Computed values

Zn4PdRh2 (I4/mmm) was studied in r2SCAN, where its mean Bader basin volume (Rh) equals 17.9 Å³, its mean Bader basin volume (Pd) equals 17.1 Å³ and its mean Bader basin volume (Zn) equals 12.8 Å³.
Cs5AsP4Se12 (P42/m) was studied in r2SCAN, where its r2SCAN gap without the coupling equals 1.81 eV.
La2YPd4Sn3 (P-4m2) was studied in r2SCAN, where its electrons per atom (filled shells, La 5d) equals 2.0, its band centre from the Fermi level (filled shells, La 5d) equals -1.99 eV, its electrons per atom (filled shells, La 4f) equals 0.1, its band centre from the Fermi level (filled shells, La 4f) equals -1.74 eV, its electrons per atom (filled shells, Y 4d) equals 2.0 and its band centre from the Fermi level (filled shells, Y 4d) equals -2.37 eV.
CrCo3Se4 (P-43m) was studied in HSE06, where its calculated least direct gap equals 0.79 eV.